Computed values

Mn3Ru2CoAs3 (Amm2) was studied in PBEsol, where its bulk modulus equals 184 GPa.
K substituting for Li in a sheet of Li2PdI6 (1 in 8) was studied in TM, where its electron affinity equals 5.3 eV.